- amorphous HfO₂ with 6.7×10¹⁴ OH/cm², reaction Hf(NO3)4 → Hf(NO3)3* + NO3* at a full inhibitor layer of acetic acid (bound by AcOH + OH* → C2H3O2* + H2O; 6.7 per nm²), less one molecule per cell,, 1.19 nm² cell: rev-vdW-DF2//r²SCAN+rVV10 (remark: not checked against measurements; one patch of a glass that a learned potential made) E(adsorbed products) − E(separated reactants) 0.04 eV